DFT results

trigonal BaCaAu₂Ag₂ (P3̄m1), P = 2 GPa / MS-B86bl / atomic volume 25 Å³ per atom
rhombohedral WSTe (R3m), (0001) in-plane biaxial strain of -0.5% / optB88-vdW / energy difference ΔE with respect to the unstrained lattice 0.739 meV per atom / average in-plane stress (tensile positive) -1.031 GPa
NbCu2Zn3 (P4/mmm) / PBEsol / bulk modulus B 147 GPa
tetragonal Cs₂Li₄Br₅Cl (I4̄2m) / r²SCAN0 / calculated band gap 6.9 eV
TlHfS2Cl (P21/m), -3% uniaxial strain along [010] / r2SCAN / εs 22
trigonal V₂Fe (P3̄m1), P = 7.5 GPa / WC / calculated band gap 0.0 eV
monoclinic Cs₂SnCd₂Te₄ (C2/m) / r2SCAN / me* 0.34 m_e
half-Heusler NaZnSb (F4̄3m) / PET-OMat-S (machine-learned potential) / G_Hill 23.47 GPa / Hill-averaged Young's modulus 58.34 GPa / C11 69.40 GPa / C12 21.99 GPa / C44 23.32 GPa / polycrystalline Poisson's ratio ν (Hill average) 0.243
tetragonal Rb₂HgSiSe₄ (I4̄2m) / PBEsol / minimum optical phonon frequency ω_min at the Γ point (imaginary modes negative) 35.96 cm-1 / average high-frequency dielectric constant 5.684 / isotropically averaged refractive index n(λ → ∞) 2.384
trigonal Ce₂O₂S (P3̄m1) / SOGGA / total magnetic moment per atom 0.4 μB per atom
monoclinic Ga₄N₂PSb (Cm) / PBEsol / density of states within about 0.2 eV of the Fermi energy 0.248 states/eV per atom
tetragonal RbLi₂VO₄ (I4̄2m), lattice parameters set to KLi₂VO₄ values / BLYP / average high-frequency dielectric constant 3.267 / isotropically averaged refractive index n(λ → ∞) 1.808 / refractive index difference ne − no 0.050
monoclinic Ag₂CdGeTe₂Se₂ (C2), (100) in-plane biaxial strain of +0.75% / PBEsol (remark: without LO-TO splitting) / highest phonon wavenumber at q = 0 (without LO–TO splitting) 246 cm-1
trigonal InGa₂AsSb₂ (P3m1), (101̄0) in-plane biaxial strain of -4.5% / MACE-MPA-0 (machine-learned potential) (remark: without LO-TO splitting) / highest phonon wavenumber at q = 0 (without LO–TO splitting) 224 cm-1
orthorhombic InGaPSb (Pmm2), (100) in-plane biaxial strain of +2% / r2SCAN / cell length a 4.159 Å / b-axis lattice constant 4.352 Å / c lattice constant 6.179 Å / density ρ 5.008 g/cm³ / average nearest-neighbour interatomic distance 2.552 Å / minimum distance from Ga to its nearest neighbors 2.463 Å
orthorhombic KZrF₅ (Immm), (001) in-plane biaxial strain of -0.5% / r2SCAN (remark: without LO-TO splitting) / highest phonon wavenumber at q = 0 (without LO–TO splitting) 598 cm-1